Calculated properties

PBEsol+DMFT at 600 K, paramagnetic predicts that CrTiMoO6 [Cmmm] has a largest instantaneous local moment along one axis by DMFT of 3.08 μB, a paramagnet's largest lasting local moment along one axis by DMFT of 2.90 μB and a gap of the paramagnet by DMFT of 0.0 eV. r²SCAN gives orthorhombic sodium lithium tetraborate [No. 43] a volume of 9.2 Å³ per atom. r²SCAN gives tetragonal ZrSi3 [No. 123] a volume of 16.1 Å³ per atom. r²SCAN gives monoclinic ScLa3Ge3 [No. 9] (remark: the magnetic order is undecided) a net moment of 0.07 μB per atom. r²SCAN gives tetragonal CuLaSrN2 [No. 129] a density of 5.91 g/cm³, an energy above competing phases of 3 meV/atom and a cohesive energy of 4.78 eV/atom. r²SCAN+U+rVV10 gives tetragonal VSn3O5 [No. 99] a volume of 14.7 Å³ per atom. r²SCAN gives η-TiNi3 [P63/mmc] a net moment of 0.00 μB per atom. the RPA on the rivals' mixture (on r²SCAN's orbitals) predicts that Cu2ScGaS4 [I-4] has an energy above the rivals' mixture by the RPA of 95 meV per atom. r²SCAN gives orthorhombic Al2ZnRh3FeTi [No. 25] a volume of 13.4 Å³ per atom. r²SCAN predicts that rhombohedral Ni2NbTi [No. 160] has a largest atomic moment of 0.71 μB, a magnetisation of 0.10 T, a size of the spin polarisation at Fermi level of 3 % and a lead of parallel spins over the best other order of 9 meV per magnetic atom. r²SCAN predicts that orthorhombic Sn2InCo [No. 74] has a density of 7.92 g/cm³, an energy above competing phases of 81 meV/atom, a cohesive energy of 3.33 eV/atom and a states at Fermi level of 0.33 per eV per atom. r²SCAN predicts that Fe2Ga2Ge3 [Pnma] has a net moment of 0.00 μB per atom.